DFT results

Within r²SCAN+rVV10, VPt3 (space group Pm-3m) is found to have a D(E) averaged from about 0.2 eV below to about 0.2 eV above EF of 0.944 states/eV per atom, a spin polarization P close to the Fermi level of 63.97 % and a max. atomic spin moment ms of 1.675 μB. Measurements on VPt3 (phase not stated) find an ordered moment of 1 μB (for V, 1.7 K, atomically ordered).

TiP-type HfP (space group P6_3/mmc, hexagonal) was studied in GGA-PBE (remark: doubtful: the average over energy may be far from the value at the Fermi level itself, and can even change the other way), where its D(E) averaged from about 0.2 eV below to about 0.2 eV above EF equals 0.249 states/eV per atom.

MoSe4Ta (space group Cm, monoclinic) was studied in LDA, where its D(E) averaged from about 0.2 eV below to about 0.2 eV above EF equals 0.537 states/eV per atom.

CoGe (space group Pnma, orthorhombic) was studied in GGA-PBEsol, where its D(E) averaged from about 0.2 eV below to about 0.2 eV above EF equals 0.745 states/eV per atom.

Within GGA-PBEsol, Hf2ZrTiN4 (space group P2/m) (-0.5% biaxial strain in the (001) plane) is found to have a D(E) averaged from about 0.2 eV below to about 0.2 eV above EF of 0.375 states/eV per atom, an energy relative to the unstrained structure of 0.851 meV per atom and a mean in-plane stress (negative in compression) of -2.395 GPa.

C2InV (space group P3m1, trigonal) (+1% uniaxial strain along [0001]) was studied in r²SCAN (remark: doubtful), where its D(E) averaged from about 0.2 eV below to about 0.2 eV above EF equals 0.311 states/eV per atom.

Within PW91, W9Zr (space group P-6m2, hexagonal) is found to have a D(E) averaged from about 0.2 eV below to about 0.2 eV above EF of 1.019 states/eV per atom.

Within GGA-PBEsol, Cu3PS4 (space group Pm, monoclinic) (+1.6% biaxial strain in the (001) plane) is found to have a D(E) averaged from about 0.2 eV below to about 0.2 eV above EF of 0.402 states/eV per atom and an energy relative to the unstrained structure of 4.179 meV per atom.